Computed values

1. hexagonal 4H-SiC with Al at a doping level of 10^18.34 cm⁻³ (growth conditions: 1500 °C, anion share 1): HSE06 defect energies in mass action log10 hole carrier concentration (cm-3) 17.29, log10 of the compensating charge concentration in cm⁻³ 12.67, supersaturation of the dopant -0.628 eV